- Si vacancy near the SiO₂/Si(110) interface, Si side of interface 1, 8.6 Å in, site bound to 4 Si: TASK (remark: one site in one model; one charge is only metastable; the same calculation in HSE06 missed its lab check) ε(+2/+1) − E_VBM, Si -0.43 eV, ε(+1/0) − E_VBM, Si -0.14 eV